Computed values

1. HfZrBiSb, (11-20)-oriented film, about 10 Å thick: HSE03 vacuum work function 3.94 eV
2. BaAg3Sb2 [C2/m, #12], (110) surface plane, 13.2 Å film: PBEsol vacuum work function 3.52 eV
3. NiSi, (001)-oriented film, about 11 Å thick, with Hf for the outermost Ni: optB88-vdW vacuum work function 4.57 eV
4. CsCl-type FeSi, (110) surface plane, 9.7 Å film: PBEsol vacuum work function 5.03 eV
5. Hf2Co2In, (100)-oriented film, about 7 Å thick (on the ordered crystal's own axes), with Ni for the outermost Co: HSE06 vacuum work function 3.87 eV
6. Pd2NiAu3Sn6 [C2/m, #12], (110) surface plane, 12.1 Å film: LDA vacuum work function 4.64 eV
7. Ir2Rh [I4/mmm], (001) surface, 11.4 Å film: r2SCAN vacuum work function 5.66 eV
8. SrPtZn [P-6m2, #187], (11-20) surface plane, 6.5 Å film: HSE06 vacuum work function 3.24 eV
9. Ti2Au [I4/mmm, #139], (001) surface plane, 22.3 Å film: PBEsol vacuum work function 4.15 eV
10. MgLaAu4Zn2 [R-3m, #166], (10-10) surface plane, 6.4 Å film: vdW-DF-cx vacuum work function 3.94 eV
11. SbSe2, Si-for-Sb substitution (SiSb) in a sheet, 1 in 12: LDA vacuum work function 5.55 eV
12. Ta3Al [Cmcm, #63], (010) surface plane, 14.2 Å film: r2SCAN+rVV10+SOC vacuum work function 4.59 eV
13. HfTiPd4Al2 [P-6m2, #187], (11-20) surface plane, 6.3 Å film: r2SCAN vacuum work function 4.50 eV
14. Mg4ZrAg5 [P4/mmm, #123], (110) surface plane, 6.8 Å film: mBEEF vacuum work function 3.99 eV
15. YPt2Cu [I4/mmm, #139], (100) surface plane, 10.2 Å film: r2SCAN vacuum work function 3.73 eV
16. Ca3Mg2Zn2, (100)-oriented film, about 11 Å thick (on the ordered crystal's own axes), with Cd for the outermost Mg: r2SCAN vacuum work function 3.26 eV
17. YbAu3 [Pmmn, #59], (001) surface plane, 15.6 Å film: PBEsol vacuum work function 3.41 eV
18. PdNiP [P4/nmm], (100) surface, 3.6 Å film: r2SCAN vacuum work function 4.83 eV
19. V2WRh [P4/mmm, #123], (110) surface plane, 6.4 Å film: LDA vacuum work function 4.65 eV
20. RuZn2Si [P6_3/mmc, #194], (10-10) surface plane, 10.3 Å film: HSE06 vacuum work function 4.29 eV
21. AuIn8 [I4/mmm, #139], (100) surface plane, 19.6 Å film: BEEF-vdW vacuum work function 4.01 eV
22. Zr2TaRh [P4/mmm, #123], (110) surface plane, 7.0 Å film: LDA vacuum work function 3.67 eV
23. ScTi3In3 [P63/m], (10-10) surface, 14.2 Å film: r2SCAN vacuum work function 3.68 eV
24. TaCoNiAl [F-43m, #216], (110) surface plane, 4.2 Å film: SOGGA vacuum work function 4.59 eV